Computed values

compound; space group; system; theory; remark; hole conductivity effective mass (directional harmonic mean) [m_0]
tetragonal HgInGaS₄; I-4; 1 + 1 superlattice; DFT-PBEsol; -; 0.360
Cs2PdBiSb; Amm2; 1 + 1 superlattice; DFT-PBEsol; doubtful; 1.032